First-principles data

Calculations on the (01-15) surface of Ti4CN3 [R-3m] (ending in half a plane of Ti over N, Ti, N, Ti and C) with r²SCAN yield a WF of 2.7 eV.
With r²SCAN, we obtain for a (0001) slab of B82-Zr2Al (Zr termination above ZrAl) a WF of 2.9 eV.
Calculations on a (103) slab of BaZn2Si2 [No. 139] (Zn termination above Si) with r²SCAN yield a WF of 3.5 eV.
With r2SCAN+rVV10, we obtain for the (001) surface of La6SiP2Se3 [C2/m] (ending in half a plane of P over La, Se, La and P) a WF of 3.0 eV.